LaSeBr (Pnma)
functional: PBE
ρ_calc: 5.85 g/cm3
crystal binding energy relative to isolated atoms: 4.70 eV atom⁻¹